First-principles data

Compound	Case	Functional	Remark	Result
HF-modified wurtzite ZnO(10-10) (3.0 molecules/nm² adsorbed on the clean surface)	1.34 nm² slab cell	HSE06//r²SCAN+rVV10	-	highest occupied level of the slab (relative to vacuum) -7.94 eV; lowest unoccupied level of the slab (relative to vacuum) -5.33 eV
(001)-oriented silicon with a chemisorbed hydrogen adlayer (2×1 reconstruction)	neutral Sn atom on Si's site, A_cell = 2.36 nm²	r²SCAN+rVV10	its k-points omit Γ, so the gap may be too wide	highest occupied level of the slab (with Sn in the top atomic layer, relative to vacuum) -5.01 eV; lowest unoccupied level of the slab (with Sn in the top atomic layer, relative to vacuum) -3.65 eV; highest occupied level of the slab (with Sn in the second atomic layer, relative to vacuum) -5.01 eV; lowest unoccupied level of the slab (with Sn in the second atomic layer, relative to vacuum) -3.65 eV
SiO2 (amorphous, OH surface density 4.1/nm²)	etch step (*O)2SiCl2 + HCl(g) + H2O(g) → (*O)SiCl3 + *OH + H2O(g) (HCl breaking the Si-O back bond, with H2O as the proton's relay; once the site has reacted with 1 HCl), Si site, starting coordination 2 O (1.60, 1.61 Å) + 2 Cl (2.02, 2.04 Å), rupture of the 1.61 Å bond, lateral cell area 1.45 nm²	r²SCAN+rVV10	one patch of a glass that a learned potential made; one site of one small amorphous model; the surface is metastable, as it has a lower form	highest occupied level of the slab (before the step, relative to vacuum) -7.97 eV; lowest unoccupied level of the slab (before the step, relative to vacuum) -1.63 eV; highest occupied level of the slab (after the step, with any gaseous product gone, relative to vacuum) -8.08 eV; lowest unoccupied level of the slab (after the step, with any gaseous product gone, relative to vacuum) -1.67 eV
hydroxylated rutile SnO2(110), with 4.7 terminal OH and 4.7 bridging OH per nm²	inhibitor layer of butanethiol (bound by BuSH + OH* → C4H9S* + H2O), 1.29 nm² periodic slab, molecular surface concentration 0.8 nm⁻²	r²SCAN+rVV10	this layer may not form	highest occupied level of the slab (relative to vacuum) -6.14 eV; lowest unoccupied level of the slab (relative to vacuum) -5.03 eV